rev-vdW-DF2 gives AlCl3 adsorbed on Al-terminated Al3Ti(110) precovered with 15.0 F per nm² (1.4 nm² cell) (remark: the surface itself rearranges; the layer rearranges into a lower form than its reference; an adsorbed state may be short-lived; may include a further rebuilding of the surface) a maximum Al-Cl bond length within the adsorbate of 2.13 angstrom.